Li₃SrNbN₃ (R3̄)
functional: r2SCAN
electron mass (in the ab plane): 2.5 m_e
electron mass (along c): 3.3 m_e

xenotime YPO4 (I41/amd)
functional: r2SCAN
electron mass (in the ab plane): 1.7 m_e
electron mass (along c): 2.2 m_e

YVRh2Bi2 (Pmn21)
functional: r2SCAN
electron mass (along a): 1.2 m_e
electron mass (along c): 1.3 m_e
electron mass (along b): 19 m_e

CsIn2TiCl6 (C2/m)
functional: r²SCAN+U+rVV10
electron mass (at 5° from the normal to the bc plane): 16 m_e
electron mass (at 5° from c): 24 m_e
electron mass (along b): 37 m_e

RaHCl (P4/nmm)
functional: r²SCAN+rVV10
electron mass (in the ab plane): 0.46 m_e
electron mass (along c): 0.72 m_e

HfCl₂F₂ (P2/c)
functional: r²SCAN+rVV10
electron mass (at 13° from [101]): 1.6 m_e
electron mass (at 9° from [10−1]): 3.8 m_e
electron mass (along b): 4.3 m_e

C₈H₇FO₂ (P2₁/c)
functional: r²SCAN+rVV10
electron mass (along a): 2.8 m_e
electron mass (along b): 13 m_e

C₁₂H₉F₆N₄P (P2₁)
functional: r²SCAN+rVV10
electron mass (along b): 2.9 m_e
electron mass (at 4° from c): 5.1 m_e
electron mass (at 4° from the normal to the bc plane): 10 m_e

CsP4H7 (P1)
functional: r2SCAN
electron mass (at 18° from [1−1−1]): 0.31 m_e
electron mass (at 14° from [11−1]): 1.4 m_e
electron mass (at 20° from the normal to the bc plane): 2.5 m_e

K₃Ac₃NpS₈ (R3̄m)
functional: r²SCAN+rVV10
electron mass (in the ab plane): 3.8 m_e

K₂MgUS₄ (P2/m)
functional: r²SCAN+rVV10
electron mass (at 2° from a): 2.1 m_e
electron mass (along b): 2.5 m_e

Cd₂Ge₂AsP₃ (C2)
functional: r2SCAN
electron mass (at 8° from the normal to the bc plane): 0.081 m_e
electron mass (along b): 0.095 m_e
electron mass (at 8° from c): 0.099 m_e

Li₄NiSeO₆ (C2)
functional: r²SCAN+U
electron mass (at 4° from [101]): 0.62 m_e
electron mass (along b): 0.86 m_e
electron mass (at 4° from [10−1]): 1.2 m_e

SrWO₄ (Cmc2₁)
functional: r2SCAN
electron mass (along a): 0.92 m_e
electron mass (along c): 1.5 m_e
electron mass (along b): 2.1 m_e

AuAsTe (Pca2₁)
functional: r²SCAN+rVV10
electron mass (along c): 0.22 m_e
electron mass (along b): 0.29 m_e
electron mass (along a): 0.35 m_e

NaVMo₂O₈ (C2/m)
functional: r²SCAN+U
electron mass (along b): 2.9 m_e
electron mass (along a): 5.2 m_e
electron mass (normal to the ab plane): 47 m_e

RaCdF₄ (Cmc2₁)
functional: r2SCAN
electron mass (along c): 0.50 m_e
electron mass (along a): 0.50 m_e
electron mass (along b): 0.55 m_e

KNaCo₂Br₈ (P1)
functional: r²SCAN+U+rVV10
electron mass (along a): 4.1 m_e

CsCuHgSe2 (Cmme)
functional: r²SCAN+rVV10
electron mass (along b): 0.24 m_e
electron mass (along a): 0.38 m_e
electron mass (along c): 0.44 m_e

C₁₁H₁₄O₄ (P2₁)
functional: r²SCAN+rVV10
electron mass (along a): 3.7 m_e
electron mass (along b): 9.7 m_e

K5I4Cl (Immm)
functional: r²SCAN+rVV10
electron mass (along c): 0.36 m_e
electron mass (along b): 0.36 m_e
electron mass (along a): 0.38 m_e

NaSCN·2H₂O (C2/c)
functional: r²SCAN+rVV10
electron mass (at 6° from c): 0.56 m_e
electron mass (at 6° from the normal to the bc plane): 0.69 m_e
electron mass (along b): 0.79 m_e

NaHoS₂ (R3̄m)
functional: r2SCAN
electron mass (in the ab plane): 0.48 m_e
electron mass (along c): 0.72 m_e

SrRuO₃ (C2/m)
functional: r2SCAN
electron mass (at 19° from [101]): 1.6 m_e
electron mass (along b): 4.0 m_e
electron mass (at 14° from [10−1]): 16 m_e

CdIn4As4Se (R3m)
functional: r²SCAN+rVV10
electron mass (in the ab plane): 0.023 m_e
electron mass (along c): 0.034 m_e

ZrVAt₆ (P3̄1m)
functional: r²SCAN+rVV10
electron mass (in the ab plane): 3.1 m_e
electron mass (along c): 0.78 m_e

C₉H₆F₃NOS (P2₁)
functional: r²SCAN+rVV10
electron mass (along b): 1.9 m_e
electron mass (at 4° from the normal to the bc plane): 14 m_e
electron mass (at 4° from c): 37 m_e

Cs₂RbMnCl₆ (I4/mmm)
functional: r²SCAN+U+rVV10
electron mass (in the ab plane): 0.89 m_e

V₂(SO₄)₃ (C2/c)
functional: r²SCAN+U
electron mass (along b): 3.7 m_e
electron mass (at 6° from c): 3.8 m_e
electron mass (at 6° from the normal to the bc plane): 23 m_e

Cs₂Rb₂Sb₂O₅ (Cm)
functional: r²SCAN+rVV10
electron mass (at 5° from [101]): 1.4 m_e
electron mass (along b): 1.4 m_e
electron mass (at 20° from [10−1]): 2.3 m_e

C₃H₁₀N₂TeZn (Pbcm)
functional: r²SCAN+rVV10
electron mass (along c): 0.41 m_e
electron mass (along b): 0.50 m_e
electron mass (along a): 2.0 m_e

C₁₆H₁₂Ag₂N₈ (P1̄)
functional: r²SCAN+rVV10
electron mass (at 7° from [1−10]): 4.6 m_e
electron mass (at 18° from [110]): 9.2 m_e
electron mass (at 10° from c): 26 m_e